Computed values

| compound | space group | case | measured | theory | remark | result |
|---|---|---|---|---|---|---|
| monoclinic Bi₂SbAs | Pm, monoclinic | - | - | PBE0 | doubtful: it includes the strain energy of another functional's geometry | mixing energy relative to BiSb and BiAs in the R3m structure 33.94 meV atom⁻¹ |
| CdI2 | R-3m | sheet, 1 layer | - | r2SCAN+rVV10 | - | CBM depth below vacuum 3.76 eV |
| SrRu2As2 | I4/mmm | (100) surface, 8.3 Å film | - | DFT-LDA | doubtful: it includes the strain energy of another functional's geometry | surface energy σ 1.69 J/m2 |
| rhombohedral GaAlO₃ | R32, rhombohedral | point defect Ge_Al, site fraction 1/8 | - | GGA-PBEsol | - | unit-cell parameter a 4.925 Å; lattice parameter c 13.31 Å; ⟨d⟩ from the doped site to its 6 NNs 2.039 Å; relative change in volume per atom 2.070 % |
| monoclinic KSbS₂ | C2/c, monoclinic | (001) facet, 14.6 Å thick film | - | r²SCAN | - | average nearest-neighbor distance 2.614 Å; height difference between the highest and lowest nuclei in the film 12.09 Å; shortest interatomic distance d_min 2.350 Å |
| tetragonal Nb₅Se₄ | I4/m, tetragonal | - | - | GFN1-xTB (tight binding) | - | density of states within about 0.4 eV of the Fermi energy 1.434 states/eV per atom |
| monoclinic TaNbWSe₄S₂ | Cm, monoclinic | two-dimensional crystal, 1 monolayer | - | DFT-LDA | doubtful | ionisation energy 5.92 eV |
| trigonal In₂SeS | P-3m1, trigonal | - | - | PBE+D3(BJ) | without LO-TO splitting | ω_max(Γ) 275 cm^-1 |
| monoclinic iron sulfarsenide | P2₁/c, monoclinic | - | band gap 0.78 eV | HSE | - | computed E_g 1.53 eV |
| hexagonal indium | P6₃/mmc, hexagonal | (0001) facet, 13.6 Å thick film | In (tetragonal, I4/mmm): work function 4.12 eV | DFT-LDA | - | workfunction 4.15 eV |
| CrB-type VB | Cmcm | (001) surface, 7.4 Å film | - | DFT-LDA | doubtful: it includes the strain energy of another functional's geometry | surface energy σ 4.41 J/m2 |
| orthorhombic Ta₂AsP | Imm2, orthorhombic | (010) facet, 3.4 Å thick film | - | GGA-PBE | - | surface energy σ 1.75 J/m2 |
| cubic PdIn | Pm-3m, cubic | (110) facet, 11.5 Å thick film | - | GGA-PBEsol | - | workfunction 4.60 eV |
| tetragonal Fe₂CoNi | I-4m2, tetragonal | - | - | PET-OMat-S (machine-learned potential) | - | isotropic shear modulus μ (Hill approximation) 42.06 GPa; E_VRH 116.2 GPa; elastic constant C11 196.6 GPa; elastic constant C12 187.9 GPa; elastic constant C13 131.3 GPa; elastic constant C33 188.9 GPa |
| rhombohedral MnB₂VO₆ | R-3, rhombohedral | point defect In_V, site fraction 1/4 | - | r²SCAN | - | density of states within about 0.4 eV of the Fermi energy 0.253 states/eV per atom; spin polarization near the Fermi level 100 %; total spin moment m_s of the cell 22 μB; highest spin moment of any atom 3.872 μB |
| silicon | - | - | band gap 1.11 eV (300 K) | HSE | - | computed E_g 1.19 eV |